DFT results

Crystal, Space group, System, Theory, Result
In2Ga3As3Sb2, I-4m2, "neutral Ga-on-In antisite, 30-atom cell", r²SCAN0, calculated largest spacing between adjacent energy levels near the Fermi level 1.021 eV; calculated energy gap between occupied and unoccupied states 1.021 eV
K2Na2HgAs2(11-20), R-3m, film 10.6 angstroms in thickness, r²SCAN, electron affinity χ 2.32 eV